First-principles data

## SnSbTe (P3m1)
HSE06 results
remark: without spin-orbit coupling
computed electronic band gap: 0.13 eV

## Ba7(O2)8 (I4/mmm)
r²SCAN+rVV10 results
volume per atom: 17.1 Å³ per atom

## CaGa2N2 (P-6m2)
r²SCAN results
volume per atom: 13.2 Å³ per atom

## cubic Na4Li7MgSn4 (P-43m)
r²SCAN results
net spin moment: 0.00 μB/atom

## rhombohedral TaV3O6 (R3)
r²SCAN+U results
density: 6.59 g/cm³
E_compound − E_competing phases: -15 meV atom⁻¹

## tetragonal Ca4DyO5 (I4/m)
r²SCAN results
E_compound − E_competing phases: 59 meV atom⁻¹
Fermi-level density of states: 0.18 per eV per atom

## monoclinic La4B6O15 (C2/c)
r²SCAN results
phonon mean-free-path at a normalised accumulated thermal conductivity of 0.5 at 300 K (Peierls–Boltzmann equation, r²SCAN): 36.8 nm
four-phonon contribution to the total scattering rate of heat-carrying phonons at 300 K (BTE, r2SCAN): 4.0 %

## cubic LiAgSb (F-43m)
r²SCAN results
density: 6.05 g/cm³
E_compound − E_competing phases: 38 meV atom⁻¹
Fermi-level density of states: 0.42 per eV per atom